Computed values

Within r²SCAN, the (10-10) surface of MoCo5 [P-62m] (11.3 Å film) (remark: doubtful) is found to have a work function Φ of 4.56 eV.
Substitutional Sc on the Mo site (site 4 of 5) in a sheet of ordered MoSe1.6Te0.4 (dopant: Sc, 20%) was studied in r2SCAN+rVV10, where its work function Φ equals 5.44 eV.
Within DFT-LDA, the (001) surface of Pt2Ag5 [C2/m] (12.4 Å film) is found to have a work function Φ of 4.61 eV.
The (101) surface of tetragonal V5MnRu4 [P4/mmm, no. 123] (11.5 Å thin film) was studied in BEEF-vdW, where its work function Φ equals 4.18 eV.
The (110) surface of tetragonal ScTiPd2 [P4/mmm, no. 123] (6.7 Å thin film) was studied in GGA-PBEsol, where its work function Φ equals 3.81 eV.
The (10-10) surface of La2Cu3Ga6 [P-62m] (13.1 Å film) was studied in GGA-PBEsol (remark: doubtful: the cells may differ in a second way, such as a distortion that only some of them made, so their differences needn't come from the stated change), where its work function Φ equals 3.57 eV.
The (110) surface of monoclinic Sr3NiAu [C2/m, no. 12] (12.0 Å thin film) was studied in HSE, where its work function Φ equals 2.56 eV.
The (100) surface of tetragonal Mg2IrSi2 [P4/mbm, no. 127] (15.5 Å thin film) was studied in WC, where its work function Φ equals 4.07 eV.
Within r2SCAN+SOC, the (10-10) surface of hexagonal Sc6Sn2Si [P-62m, no. 189] (19.9 Å thin film) is found to have a work function Φ of 3.65 eV.
The (110) surface of tetragonal CrMnAl2 [P4mm, no. 99] (8.2 Å thin film) was studied in r²SCAN, where its work function Φ equals 4.66 eV.
Within r2SCAN+rVV10, the (001) surface of orthorhombic Ba2Pb [Pnma, no. 62] (10.6 Å thin film) is found to have a work function Φ of 2.30 eV.
Within r²SCAN, the (100) surface of tetragonal YPtAu2 [I4/mmm, no. 139] (4.1 Å thin film) is found to have a work function Φ of 4.02 eV.
The (100) surface of CuZn2Al [Pmmn] (4.3 Å film) was studied in r2SCAN+rVV10 (remark: doubtful), where its work function Φ equals 4.59 eV.
Within DFT-LDA, the (001) surface of orthorhombic WMo2Ge6 [Fmmm, no. 69] (14.0 Å thin film) is found to have a work function Φ of 4.55 eV.
The (110) surface of tetragonal BaScZn2 [P4/mmm, no. 123] (5.0 Å thin film) was studied in GGA-PBEsol, where its work function Φ equals 2.89 eV.
Within r²SCAN, the (11-20) surface of hexagonal HfNb2WN4 [P-6m2, no. 187] (7.4 Å thin film) is found to have a work function Φ of 4.00 eV.
Within r²SCAN, the (010) surface of monoclinic CoCu2Al4 [Cm, no. 8] (4.1 Å thin film) (remark: doubtful) is found to have a work function Φ of 4.31 eV.
The (010) surface of monoclinic Ba6PN2 [C2/m, no. 12] (6.2 Å thin film) was studied in r²SCAN, where its work function Φ equals 2.36 eV.
The (110) surface of cubic TaNbVW [F-43m, no. 216] (4.5 Å thin film) was studied in HSE, where its work function Φ equals 4.61 eV.
Within r2SCAN+SOC, the (11-20) surface of rhombohedral BaPd2Ga [R-3m, no. 166] (6.6 Å thin film) is found to have a work function Φ of 3.16 eV.
Within DFT-LDA, the (110) surface of tetragonal Mg4Au3Ga [P4/mmm, no. 123] (11.6 Å thin film) is found to have a work function Φ of 4.31 eV.
The (100) surface of Cu3Sn [I4/mmm] (7.7 Å film) was studied in GGA-PBEsol, where its work function Φ equals 4.58 eV.
A neutral vacancy on the Br sublattice in a sheet of zinc bromide (36-atom host supercell) was studied in GGA-PBEsol (remark: doubtful), where its work function Φ equals 3.54 eV.
Within GGA-PBEsol, the (11-20) surface of rhombohedral HgSnBi2 [R-3m, no. 166] (8.8 Å thin film) is found to have a work function Φ of 4.37 eV.
Within r²SCAN, the (010) surface of orthorhombic Hf2TiN [Immm, no. 71] (10.2 Å thin film) is found to have a work function Φ of 3.41 eV.
The (110) surface of Pt5Pd [P4/mmm] (3.9 Å film) was studied in GGA-PBEsol, where its work function Φ equals 5.72 eV.
Within SCAN+rVV10, the (110) surface of tetragonal Mg2Sc2Cu [I4/mmm, no. 139] (9.2 Å thin film) is found to have a work function Φ of 3.64 eV.
The (11-20) surface of hexagonal Sc2SbTe [P63/mmc, no. 194] (6.1 Å thin film) was studied in HSE12s, where its work function Φ equals 3.76 eV.
The (100) surface of FeIr2 [C2/m] (9.3 Å film) was studied in r2SCAN+rVV10 (remark: not the ground state), where its work function Φ equals 5.11 eV.
The (010) surface of monoclinic MgPd3P [P21/m, no. 11] (3.9 Å thin film) was studied in GGA-PBEsol, where its work function Φ equals 4.50 eV.
Within HSE, the (101) surface of tetragonal V8Sn [I4/mmm, no. 139] (5.8 Å thin film) is found to have a work function Φ of 3.75 eV.
The (101) surface of tetragonal ordered CoGe0.2Si0.8 [P4/m, no. 83] (9.7 Å thin film) was studied in BEEF-vdW, where its work function Φ equals 4.91 eV.